{"formula": "Pt(111) coating on Ga2O3(11−20) (corundum type)", "xc": "r2SCAN+rVV10", "spacing [Å]": 1.93}
{"formula": "Al(111) coating on Si3N4(10−10) (β-silicon nitride type)", "xc": "r2SCAN+rVV10", "spacing [Å]": 2.00}